First-principles data

At the transition-state theory on rev-vdW-DF2//r2SCAN+rVV10 level, the reaction Ge-O-H* + Hf(NMe2)4 → Ge-O-Hf(NMe2)3* + HNMe2 (next cycle's ligand exchange; following O-H* + GeCl4 → O-GeCl3* + HCl and then O-GeCl3* + H2O → O-GeCl2(OH)* + HCl and then O-GeCl2(OH)* + H2O → O-GeCl(OH)2* + HCl and then O-GeCl(OH)2* + H2O → O-Ge(OH)3* + HCl; the grafted Ge is bonded to one O of the surface) on α-cristobalite SiO₂(101) terminated by 4.9 non-geminal single silanol groups per nm² (surface supercell of 1.63 nm²) (remark: r2SCAN+rVV10 missed its lab check on barriers; a barrierless path may exist; a lower path may exist) shows a log10 k (s⁻¹) for barrier crossing from the adsorbed state, 100 °C of 11.3, a log10 k (s⁻¹) for barrier crossing from the adsorbed state, 200 °C of 11.7, a log10 k (s⁻¹) for barrier crossing from the adsorbed state, 300 °C of 12.0 and a log10 k (s⁻¹) for barrier crossing from the adsorbed state, 400 °C of 12.2.
At the transition-state theory on ωB97M-V//r2SCAN+rVV10 with a CCSD(T) cluster correction level, the reaction H* + H* → H2(g) (recombinative desorption; both atoms leave one Si atom) with both atoms from the first of two neighbouring top atoms that aren't dimerised (SiH-H and SiH-H) on biaxially strained H-covered Si(001)-(2×1), ε = −3.0% (surface supercell of 2.22 nm²) (remark: r2SCAN+rVV10 missed its lab check on barriers) shows a log10 of k in 1/s for the activated step at a temperature of 400 °C of -1.3, a log10 of k in 1/s for the activated step at a temperature of 600 °C of 2.5, a log10 of k in 1/s for the activated step at a temperature of 800 °C of 4.8 and a log10 of k in 1/s for the activated step at a temperature of 1000 °C of 6.4.
At the transition-state theory on HSE06-D3(BJ)//r2SCAN+rVV10 level, the reaction CH3* + H* → CH4(g) (recombinative desorption) at facing atoms of two dimer rows (Ge-CH3 and Ge-H) on otherwise H-passivated Si(001)-2×1 surface (surface supercell of 2.36 nm²) (remark: r2SCAN+rVV10 missed its lab check on barriers; a state with two lone dangling bonds may have a lower, spin-polarized form) shows a log₁₀ of the first-order rate constant for crossing the barrier from the start of the path, in s⁻¹, at 400 °C of -4.8, a log₁₀ of the first-order rate constant for crossing the barrier from the start of the path, in s⁻¹, at 600 °C of -0.7, a log₁₀ of the first-order rate constant for crossing the barrier from the start of the path, in s⁻¹, at 800 °C of 1.9 and a log₁₀ of the first-order rate constant for crossing the barrier from the start of the path, in s⁻¹, at 1000 °C of 3.7.
According to transition-state theory on HSE06-D3(BJ)//r2SCAN+rVV10 with a ωB97M-V cluster correction, the etch step (*N)2(*NH)Sn(NH2) + HF(g) + H2O(g) → (*N)2(*NH)SnF + H2O(g) + NH3(g) (HF replacing NH2, with H2O as the proton's relay; Sn in place of the reacting Si atom) on NH₂/NH-terminated β-Si₃N₄(0001) (6.0 NH₂/nm², 6.0 NH/nm²) (in-plane cell area of 1.50 nm²) (remark: r2SCAN+rVV10 missed its lab check on barriers; the products lie above the transition state) has a log10 of the rate constant of crossing the barrier in s⁻¹ (from an intermediate, 25 °C) of 6.8, a log10 of the rate constant of crossing the barrier in s⁻¹ (from an intermediate, 250 °C) of 9.3 and a log10 of the rate constant of crossing the barrier in s⁻¹ (from an intermediate, 600 °C) of 10.6.